DFT results

Compound & Case & Theory & Remark & C_Q(¹⁷O) [MHz] \\
\hline
amorphous InGaZnO_x (In/Ga/Zn molar ratio 2/1/3) & O atom (bonded to 2 In, 1 Ga and 1 Zn; 3.42 Å from the defect) at an O vacancy (charge +2; the missing O was bonded to 3 In and 1 Zn; nearest metals Zn at 2.1 Å, In at 2.2 Å, In at 2.4 Å, In at 2.6 Å and In at 3.5 Å) & LAK on r²SCAN geometries & such values missed their lab check; a learned potential made the glass; includes a lasting rearrangement of the glass & -2.25 \\
amorphous Ga-Zn-O with Ga:Zn = 5:1 & O atom (bonded to 3 Ga and 1 Zn; 3.44 Å from the defect) at an O vacancy holding two H (charge 0; as two H on metals; the missing O was bonded to 3 Ga; nearest metals Ga at 1.8 Å, Ga at 2.1 Å, Ga at 2.2 Å, Ga at 3.1 Å and Zn at 3.4 Å) & HSE06 on r²SCAN geometries & such values missed their lab check; a learned potential made the glass & 1.86 \\